Task: estimate the r2SCAN+rVV10 result for a neutral S atom on Si's site in clean Si(001)-2x1 with its in-plane lattice constant changed by +3.0% (periodic surface cell, 2.51 nm²) (remark: a bare dimer is flat rather than buckled in some state; on this stretched face a flat dimer may be lower; the dopant has lost some of that site's bonds; the reference's carrier lies at the surface, so it depends on that one's depth).
Answer: mean length of the S atom's bonds to the host (in the ninth atomic layer) 2.38 Å